Computed values

Calculations on AlN (P-6m2, no. 187) with r²SCAN yield an energy relative to the wurtzite structure of 884.8 meV/atom.

With r²SCAN+D3(BJ), we obtain for CdS (P-6m2, no. 187) an energy relative to the wurtzite structure of 276.0 meV/atom.

With LDA, we obtain for GaN (P-6m2) (remark: doubtful: it includes the strain energy of another functional's geometry) an energy relative to the wurtzite structure of 950.6 meV/atom.